DFT results

According to HSE, interstitial O near the interface of amorphous ZrO2 on amorphous Al2O3 (0.2 Å into the amorphous Al2O3 from interface 2, bonded to 1 Al + 1 O + 2 Zr at charge 0, bonded to 2 Al + 1 Zr at charge -2) (remark: one site in one model; a metastable level; the defect moves or rebonds away from this site; not converged with the cell's size; its depth differs with its charge; this method missed its lab check; includes rebonding) has a vertical charge transition level above the VBM of amorphous ZrO2 (charge -1 → -2) of 3.78 eV, a lattice relaxation energy following the vertical -1 → -2 transition of 2.18 eV, a vertical charge transition level above the VBM of amorphous ZrO2 (charge -2 → -1) of 0.21 eV, a lattice relaxation energy following the vertical -2 → -1 transition of 1.39 eV and a mass-weighted displacement ΔQ between charge states -1 and -2 of 17.0 amu^½ Å.